purple plague (AuAl2), gallium substitutional on gold, 12.5% Ga-doped
functional: MS2
DOS within ~0.4 eV of EF: 0.257 states/eV per atom

Ca2Pd4Ga3Sb (P-4m2), neutral calcium vacancy defect, supercell of 30 atoms
functional: mBEEF
DOS within ~0.4 eV of EF: 0.423 states/eV per atom

CsRb2OsO4 (I-4m2)
functional: DFT-LDA
DOS within ~0.4 eV of EF: 0.520 states/eV per atom
spin polarization near the Fermi level: 45.78 %
maximum spin magnetic moment on a single atom: 0.561 μ_B

V6RhPt (Pm-3)
functional: MS1
DOS within ~0.4 eV of EF: 1.001 states/eV per atom

Sc8Bi3SbS4 (Fmm2)
functional: GGA-PBEsol
DOS within ~0.4 eV of EF: 0.553 states/eV per atom
largest normal-mode wavenumber at the simulation cell's Brillouin-zone center: 295.8 cm⁻¹
energy of mixing ΔE_mix (reference states: Sc2SbS and Sc2BiS, both in space group Pmmn): 2.528 meV/atom

Ba2PdAg3Sb4 (P-4m2)
functional: r2SCAN+SOC
DOS within ~0.4 eV of EF: 0.409 states/eV per atom

Co2Sn13 (P-1), germanium substitutional on tin (site 1 of 7), substitution level 1/26
functional: HSE
DOS within ~0.4 eV of EF: 0.319 states/eV per atom

Hf4SSeTe6 (Pm)
functional: rVV10
DOS within ~0.4 eV of EF: 0.382 states/eV per atom
isotropic shear modulus μ (Hill approximation): 15.84 GPa
VRH-averaged elastic modulus E: 41.13 GPa
Voigt-Reuss-Hill Poisson ratio ν_VRH: 0.298

NbNi2Al (P63/mmc), zinc substitutional on aluminum, substitution level 1/8
functional: r2SCAN+SOC
remark: doubtful: the average over energy may be far from the value at the Fermi level itself, and can even change the other way
DOS within ~0.4 eV of EF: 0.522 states/eV per atom

Heusler NbCo2Al (Fm-3m), Cu substituting for Co, 6.25% Cu
functional: GGA-PBEsol
DOS within ~0.4 eV of EF: 0.529 states/eV per atom
spin polarization near the Fermi level: 14.26 %
net spin magnetisation per cell: 13.96 μ_B
maximum spin magnetic moment on a single atom: 1.048 μ_B

La2MnPd3Sb4 (C222)
functional: v2-sregTM
remark: not the ground state
DOS within ~0.4 eV of EF: 0.517 states/eV per atom
spin polarization near the Fermi level: -27.82 %
maximum spin magnetic moment on a single atom: 3.621 μ_B

La2IrRhP2O2 (P-4m2), indium substitutional on rhodium, substitution level 1/4
functional: GGA-PBEsol
DOS within ~0.4 eV of EF: 0.410 states/eV per atom

YbCu2 (P63/mmc), neutral ytterbium vacancy defect, supercell of 36 atoms
functional: GGA-PBEsol
remark: doubtful: the average over energy may be far from the value at the Fermi level itself, and can even change the other way
DOS within ~0.4 eV of EF: 2.913 states/eV per atom

CrCo3 (P4/mmm), neutral chromium vacancy defect, supercell of 32 atoms
functional: r²SCAN
remark: doubtful
DOS within ~0.4 eV of EF: 0.862 states/eV per atom
spin polarization near the Fermi level: -34.68 %
net spin magnetisation per cell: 44.65 μ_B
maximum spin magnetic moment on a single atom: 2.798 μ_B

BaMnRhP2 (I-4m2), Fe substituting for Mn, 1 in 5
functional: HSEsol
DOS within ~0.4 eV of EF: 0.297 states/eV per atom

FePd3 (I4/mmm), neutral palladium vacancy defect (site 1 of 3), supercell of 32 atoms
functional: HSE
DOS within ~0.4 eV of EF: 0.375 states/eV per atom
spin polarization near the Fermi level: -46.78 %
net spin magnetisation per cell: 35.5 μ_B
maximum spin magnetic moment on a single atom: 3.835 μ_B

Au2Ag7 (P-31m)
functional: GGA-PBEsol
remark: doubtful
DOS within ~0.4 eV of EF: 0.277 states/eV per atom

HfZrCS (P-6m2), neutral sulfur vacancy defect (next to 6 Zr), supercell of 32 atoms
functional: MS-PBEl
DOS within ~0.4 eV of EF: 0.256 states/eV per atom

C15 TiCr2, manganese substitutional on chromium, substitution level 1/16
functional: AM05
DOS within ~0.4 eV of EF: 0.667 states/eV per atom

Ca3Pd9B2Ge (P-3), cadmium substitutional on calcium (12-fold site), substitution level 1/9
functional: HSE03
DOS within ~0.4 eV of EF: 0.294 states/eV per atom

Y4AlCl5 (P-1), neutral chlorine vacancy defect (site 3 of 3), supercell of 30 atoms
functional: HSE
DOS within ~0.4 eV of EF: 0.286 states/eV per atom

ordered YCu2Ga0.5Al1.5 (P-4m2), germanium substitutional on gallium, substitution level 1/4
functional: r2SCAN+rVV10
DOS within ~0.4 eV of EF: 0.434 states/eV per atom

Mg3Y3CuSi2 (P-62m), hafnium substitutional on yttrium, substitution level 1/9
functional: DFT-LDA
DOS within ~0.4 eV of EF: 0.440 states/eV per atom

MgRh2Al (Fm-3m)
functional: MS-B86bl
remark: doubtful
DOS within ~0.4 eV of EF: 0.323 states/eV per atom

ordered Hf0.25Zr0.25Ti0.5N (R-3m), oxygen substitutional on nitrogen (next to 3 Hf and 3 Ti), 25% O-doped
functional: MVS
DOS within ~0.4 eV of EF: 0.393 states/eV per atom

Sc4MoAl3 (I4/mmm), neutral antisite scandium on the aluminum sublattice (8-fold site), supercell of 32 atoms
functional: v2-sregTM
DOS within ~0.4 eV of EF: 0.645 states/eV per atom

Cr2In4Se7S (Cm)
functional: r²SCAN
DOS within ~0.4 eV of EF: 0.290 states/eV per atom
spin polarization near the Fermi level: 45.49 %
maximum spin magnetic moment on a single atom: 3.479 μ_B
energy of mixing ΔE_mix (reference states: CrIn2Se4 and CrIn2S4, both in space group Imma): 4.848 meV/atom

TaMo3Se7Cl (Cm), large pair separation
functional: rVV10
DOS within ~0.4 eV of EF: 0.386 states/eV per atom
pairwise interaction energy ΔE_int (positive = repulsive): -0.936 eV

Hf4Ti3CN6 (R3m), Mo substituting for Hf (site 4 of 4), 25% Mo
functional: rev-vdW-DF2
DOS within ~0.4 eV of EF: 0.422 states/eV per atom

Nb10Ga6C (P-31m)
functional: HSE
DOS within ~0.4 eV of EF: 0.451 states/eV per atom

TaMoS3Se (P3m1), neutral Mo-on-S antisite (site 3 of 6), 36-atom cell
functional: r2SCAN+SOC
DOS within ~0.4 eV of EF: 0.363 states/eV per atom

L10 AuCu (P4/mmm), Zn substituting for Cu, 1 in 16
functional: HSE
DOS within ~0.4 eV of EF: 0.242 states/eV per atom